Simulation summary

Calculations on Ag1 Co3 Ni2 [P4/mmm, #123] with HSE06 hybrid DFT yield a calculated E_g of 0.00 eV. With HSE06 hybrid DFT, we obtain for Ag2 O3 [Fdd2, #43] a calculated E_g of 1.75 eV. With HLE16, we obtain for ordered AlP0.75As0.25 [I-42m, #121] (+2.4% uniaxial strain along [001]) a calculated E_g of 2.54 eV. With r2SCANh+SOC, we obtain for Br5 In3 Na2 [C2/m, #12] a calculated E_g of 2.60 eV.